Calculated properties

1. KFeTc2O8 in No. 12: hybrid DFT (HSE06) calculated gap of one spin 3.82 eV
2. C10H20MnO12 in No. 2: hybrid DFT (HSE06) sizes of the largest moments within atomic spheres (Mn) 4.29 μB
3. RbK2TlBr6 in R3: r2SCAN+rVV10 mean electron effective mass 1.30 m_e
4. SrFe2As2 in I4/mmm: DFT (r2SCAN) mean spins with what they induce (Fe) 3.03 μB
5. K2PdCl4F2 in No. 139: DFT (r2SCAN) hole mass (in the ab plane) 0.94 m_e
6. POCl3 in No. 62: r2SCAN+rVV10 elastic constant (C11) 17.5 GPa, elastic constant (C12) 4.8 GPa, elastic constant (C13) 7.8 GPa, elastic constant (C22) 19.4 GPa, elastic constant (C23) 9.0 GPa, elastic constant (C33) 16.1 GPa
7. Cs4Ti3S14 in No. 15: hybrid DFT (HSE06) calculated least direct gap 2.28 eV, calculated band gap with spin-orbit coupling 2.28 eV
8. TiTa5 in No. 11: DFT (r2SCAN) calculated band gap with spin-orbit coupling 0.00 eV
9. SrGa4 in No. 139: DFT (r2SCAN) elastic constant (C11) 96.2 GPa, elastic constant (C12) 44.1 GPa, elastic constant (C13) 29.6 GPa, elastic constant (C33) 128 GPa, elastic constant (C44) 26.3 GPa, elastic constant (C66) 40.7 GPa
10. Cs8Au5H in No. 82: DFT (r2SCAN) formation energy -0.3 eV/atom
11. Y4Mg3Bi in R-3m: DFT (r2SCAN) formation energy -0.3 eV/atom
12. CaFePuO6 in P-31c: r2SCAN+U formation energy -2.4 eV/atom
13. Pb2CdO2BrCl in Cm: r2SCAN+rVV10 electron mass within layers 0.37 m_e, electron density of states mass 0.86 m_e, effective density of conduction states at 300 K 2e+19 per cm³, distance to the next conduction band 0.56 eV, hole mass 1.4 m_e, hole mass within layers 1.3 m_e
14. CaMgAg2 in No. 166: DFT (r2SCAN) states at the Fermi level 0.46 per eV per atom
15. Cu4SiP8 in No. 88: DFT (r2SCAN) electron density of states mass 0.75 m_e, effective density of conduction states at 300 K 1.6e+19 per cm³, distance to the next conduction band 0.03 eV, hole mass 0.92 m_e, hole density of states mass 4.1 m_e, effective density of valence states at 300 K 2.1e+20 per cm³
16. Rb3PuO4 in P2/c: r2SCAN+U net magnetic moment 0.4 μB/atom
17. C18H24CuN12O10V2 in No. 2: r2SCAN+rVV10 mean Bader basin volume (Cu) 9.5 Å³, mean Bader basin volume (V) 7.1 Å³, mean Bader basin volume (C) 10.6 Å³, mean Bader basin volume (O) 14.4 Å³, mean Bader basin volume (N) 13.6 Å³, mean Bader basin volume (H) 5.1 Å³
18. RbSr2NpO6 in P21/c: DFT (r2SCAN) field gradient Vzz (Rb) -10.9 ×10²¹ V/m², field gradient's asymmetry (Rb) 0.25, quadrupole coupling size (Rb) 35.3 MHz, highest NQR line (Rb) 17.8 MHz, field gradient Vzz (Sr) -6.07 ×10²¹ V/m², field gradient's asymmetry (Sr) 0.96
19. Nb6GaGe in No. 200: DFT (r2SCAN) mean Bader basin volume (Nb) 16.7 Å³, mean Bader basin volume (Ga) 17.6 Å³, mean Bader basin volume (Ge) 19.1 Å³
20. LaNi4Au8 in No. 139: DFT (r2SCAN) states at Fermi level with spin-orbit coupling 0.51 per eV per atom
21. C12H9BrN2O2S in No. 2: r2SCAN+rVV10 volume 11 Å³/atom
22. Pr2Fe2O3S2 in No. 139: hybrid DFT (HSE06) (remark: 4f levels left out) calculated least direct gap 3.05 eV
23. NiScF5 in No. 15: r2SCAN+U hole mass (at 15° from a) 14 m_e, hole mass (at 15° from the normal to the ab plane) 31 m_e, hole mass (along b) 33 m_e
24. CdInSbS in No. 160: r2SCAN+rVV10 bulk modulus 50 GPa
25. CuMo2O7 in No. 13: DFT (r2SCAN) hole mass (at 3° from a) 43 m_e
26. TiCu2 in No. 139: DFT (r2SCAN) reflectance (450 nm) 44 %, reflectance (550 nm) 54 %, reflectance (633 nm) 51 %, reflectance (650 nm) 51 %
27. Mg3Rh2Ag in No. 65: DFT (r2SCAN) reflectance (450 nm) 50 %, reflectance (550 nm) 60 %, reflectance (633 nm) 63 %, reflectance (650 nm) 64 %
28. CaMg5Ag6 in No. 71: DFT (r2SCAN) reflectance (450 nm) 84 %, reflectance (550 nm) 85 %, reflectance (633 nm) 85 %, reflectance (650 nm) 85 %
29. La4Rh2Cu in No. 8: DFT (r2SCAN) resistivity times mean free path along worst axis 29.3 ×10⁻¹⁶ Ω m²
30. YAuGeTe3 in P21/m: r2SCAN+rVV10 electrons per atom (filled shells, Te 5s) 1.8, band centre from the valence band top (filled shells, Te 5s) -11.14 eV, electrons per atom (filled shells, Te 5p) 4.4, band centre from the valence band top (filled shells, Te 5p) -2.57 eV
31. Sc3Hf3NbN8 in No. 166: DFT (r2SCAN) electrons per atom (filled shells, Sc 3d) 1.5, band centre from the Fermi level (filled shells, Sc 3d) -3.99 eV, electrons per atom (filled shells, Hf 5d) 2.1, band centre from the Fermi level (filled shells, Hf 5d) -4.70 eV, electrons per atom (filled shells, Nb 4d) 2.9, band centre from the Fermi level (filled shells, Nb 4d) -5.24 eV
32. Li4Mn5O10 in No. 2: r2SCAN+U electron density of states mass 2.1 m_e, effective density of conduction states at 300 K 7.5e+19 per cm³, distance to the next conduction band of its spin 0.38 eV, hole mass 3.6 m_e, hole density of states mass 7.5 m_e, effective density of valence states at 300 K 5.2e+20 per cm³